DFT results

Crystal; Symmetry; Case; Method; Nearest-neighbour distance dNN of Al (neighbour: O), charge +1 [Å]; Displacement of Al from the lattice site in charge state +1 [Å]
rhombohedral zinc indium gallium oxide (ZnInGaO4); R3m; Al_Zn center; hybrid DFT (HSE06); 1.81; 0.05